Calculations on interstitial Fe in alpha-quartz SiO2 (P3221) (net spin 3 μB at charge +1 and 4 μB at charge 0, in a metastable form at charge 0) with r2SCAN (remark: the carrier changes its orbital on the way; such barriers missed their lab check, and real ones can be far lower) yield a classical capture barrier from the configuration-coordinate curves (hole capture at charge 0) of 2.09 eV.

Calculations on the dissociation of an isolated CHFClI molecule into CHClI and F⁻ upon capture of a free electron with r2SCAN-D4//ωB97X-D3(BJ) (remark: not checked against measurements) yield a thermochemical threshold energy at 0 K of 1.12 eV.

With rev-vdW-DF2, we obtain for Ru(cyclo[CCHCHCHCH]) adsorbed at the (0001) face of Ru a shortest bond from adsorbate Ru to surface Ru of 2.39 Å, a shortest bond from adsorbate C to surface Ru of 2.09 Å, a Ru-C bond length within the adsorbate of 2.05 Å and a longest C-C bond length within the adsorbate of 1.48 Å.

Calculations on gaseous RuO2⁻ (anion of: ruthenium dioxide) with ωB97M-V//ωB97X-D3(BJ) yield a ground-state spin multiplicity of 2.

With ωB97M(2)//PBE0-D3(BJ), we obtain for the gas-phase reaction GeMe3(OEt) → GeMe3 + OEt (remark: not checked against measurements) a bond dissociation enthalpy at 298 K of 398.6 kJ/mol.

With r2SCAN+rVV10 on r2SCAN geometries, we obtain for interstitial Ni in amorphous Si3N4 (charge state q = 0, arithmetic mean over cells) (remark: not checked against measurements; a learned potential made the glass; charge or spin leaves the guest in some cells; the guest binds to a flaw of the glass in some cells) a barrier to migrate 10 Å from its lowest site of 2.51 eV.

Calculations on Cu_2 cluster on monolayer WSe2 (most favorable adsorption geometry found, cluster unreacted with the surface) with rev-vdW-DF2 (remark: the same calculation in r2SCAN+rVV10 missed its lab check) yield a binding energy per atom against isolated adatoms (positive if bound) of 0.64 eV, an energy to detach one atom as an isolated adatom of 1.27 eV, an energy per atom relative to the bulk metal of 1.95 eV and a binding energy per atom against free atoms (positive if bound) of 1.64 eV.

Calculations on one HF molecule in hybrid organosilica glass (SiCOH) with CH2 substituted for one in four bridging oxygens (simulation cell Si32C16O48H32) (diffusion-path bottleneck for a single cell, surrounding ring of 9 Si, 1 C and 8 O, nearest atom of the undisturbed glass 2.17 Å from the centre, closest gas–glass pair H–O at 1.57 Å, evaluated at the transition state) with r2SCAN+rVV10 (remark: the glass is a bond-switching model) yield a Bader charge of the molecule of -0.06 e, a bond length in the molecule of 0.959 Å, a largest displacement of an atom of the glass of 0.44 Å and a strain energy of the glass of 0.22 eV.

Calculations on polar orthorhombic (Pca21) ZrO2 with Ge on 6.25% of the cation sites ((111) film at +2% biaxial strain, one quasi-random Zr30Ge2O64 cell, single domain, axis 1 the long one and 3 along the polarization as counted from fluorite) with LDA (remark: not checked against measurements) yield an elastic constant C44 of 73 GPa, an elastic constant C55 of 38 GPa and an elastic constant C66 of 86 GPa.

Calculations on K migration by the interstitial mechanism in beta-Si3N4 (P63/m) (path: the lowest for long-range travel along one line, charge +1) with PBEsol (remark: not checked against measurements) yield a migration barrier of 0.10 eV, a migration volume (positive if pressure raises the barrier) of 0.1 Å³, a slope of the migration barrier with tensile biaxial strain in the (001) plane of -14 meV/% and a slope of the migration barrier with tensile strain under uniaxial stress along [100] of -4 meV/%.

With rev-vdW-DF2//r2SCAN+rVV10, we obtain for the etch reaction LaF3(s) + HCl(g) → LaF2Cl(g) + HF(g) of bulk LaF3 (P-3c1) (remark: only r2SCAN+rVV10 has a lab check's verdict) an overall reaction energy per atom removed of 4.00 eV.

Calculations on an O atom (bonded to 4 Hf at 2.12 to 2.39 Å; 3.5 Å from the defect's centre; 4.1 Å into the monoclinic HfO2(010) from the electrode's outer plane) at N on O's site (1.7 Å into the monoclinic HfO2(010) from the electrode's outer plane) in a stack of monoclinic HfO2(010) between W(110) electrodes with 5.6 more O per nm² with r2SCAN ΔSCF (remark: atoms' shifts narrowly missed their lab check; one small model of the interface; the shift's zero is unsure by a few tenths of an eV) yield a core-level O 1s binding-energy shift (relative to the mean line 3 to 5.5 Å from the metal in the monoclinic HfO2(010) without the defect) of 0.36 eV.

Calculations on the Σ3 (55-1)/(117)[1-10] asymmetric tilt grain boundary in fluorite NiSi2 with r2SCAN + Landauer transport (remark: this method missed its lab check on pure metals' clean boundaries; may not be converged) yield a specific resistance of 3.79 fΩ m², a mean electron reflection probability (incident from the (55-1) grain) of 67.7 %, a mean electron reflection probability (incident from the (117) grain) of 66.1 % and a Landauer conductance per area of 0.1764 ×10¹⁵ S/m².

Calculations on a free pair of neutral strontium and tantalum atoms (lowest-energy state found, ratio of the interatomic potential to the unscreened nuclear repulsion) with scalar-relativistic r2SCAN (remark: not checked against measurements; lacks spin-orbit coupling, which matters here) yield a screening function (1.8 Å apart) of 0.000324, a screening function (2 Å apart) of 0.000131, a screening function (2.2 Å apart) of 3.38e-05, a screening function (2.4 Å apart) of -2e-05 and a screening function (2.6 Å apart) of -4.93e-05.

Calculations on the 8-formula-unit CaTiO3 perovskite supercell with 1 La substituted for Ca and 1 Al for Ti (P1, one SQS, σij = 0, pseudocubic frame with a ≤ b ≤ c) with PBEsol (remark: not checked against measurements; includes local shifts around the defects) yield a mean polar displacement of Ti along a of 0.002 Å, a mean polar displacement of Ti along b of 0.009 Å and a mean polar displacement of Ti along c of 0.021 Å.

With r2SCAN+rVV10, we obtain for the etch step (*Si)Si(OH)3 → *Si(OH) + Si(OH)2(g) (Si(OH)2 leaving) on H/Si(111) at a coverage of one H on every top-layer Si atom (computational cell spanning 1.15 nm² in the surface plane) a zero-point correction to the reaction energy (to the separated products) of -0.07 eV.